Formula, Symmetry, Case, Method, Lattice parameter along the a axis [Å], Unit-cell parameter b [Å], c-axis length [Å], Mass density [g/cm^3], avg. NN distance rNN [Å], Minimum distance from Cl to its nearest neighbors [Å]
Cs2CdSnBr5Cl, #38, at a pressure of 2 GPa, PBEsol, 5.563, 10.98, 10.71, 4.731, 2.892, 2.543